Computed values

According to r2SCAN on HSE06 geometries, Pd replacing Al in wurtzite aluminum nitride (charge -1, spin 1, about Cs symmetry, nucleus: N with 3 Al at 1.81 to 1.85 Å and 1 Pd at 2.14 Å, 2.14 Å from the atom with the most spin, mean of 2 alike) (remark: in a test radical the isotropic part was over 25% off the all-electron value) has a ¹⁴N Fermi contact hyperfine constant of 5.30 MHz and an axial part b of the ¹⁴N hyperfine interaction (A∥ = a_iso + 2b) of 2.47 MHz. At the HSE06 level, the complex formed by In replacing Ga and a missing N atom in wurtzite gallium nitride in P6_3mc (charge +2, spin 1/2, about Cs symmetry, nucleus: N with 3 Ga at 1.92 to 1.95 Å and 1 In at 2.11 Å, 2.11 Å from the atom with the most spin) shows a ¹⁴N Fermi contact hyperfine constant of 5.04 MHz, an axial part b of the ¹⁴N hyperfine interaction (A∥ = a_iso + 2b) of 2.68 MHz, a quadrupolar coupling constant CQ for nitrogen-14 of 0.74 MHz, an asymmetry parameter of the electric-field-gradient (EFG) tensor of 0.11, a N↑ − N↓ in the atom's Voronoi cell of 0.050 electrons and an integrated s spin density inside the atomic PAW sphere of 0.002 electrons. According to PBEsol on HSE06 geometries, the complex formed by C replacing N and O replacing N in h-boron nitride in P6_3/mmc (at the measured lattice, charge +1, spin 1/2, about Cs symmetry, nucleus: N with 3 B at 1.40 to 1.48 Å, 2.53 Å from the atom with the most spin) has a ¹⁴N Fermi contact hyperfine constant of 0.63 MHz, an axial part b of the ¹⁴N hyperfine interaction (A∥ = a_iso + 2b) of 2.71 MHz, a quadrupolar coupling constant CQ for nitrogen-14 of -0.57 MHz and a N↑ − N↓ in the atom's Voronoi cell of 0.051 electrons.